According to PET-OMAD-S (machine-learned potential), a 2D sheet of Zr₃SeS₅ (remark: doubtful: the cell and its end members may not have kept one structure) has an energy of mixing from ZrSe2 and ZrS2 as such sheets of -0.750 meV/atom.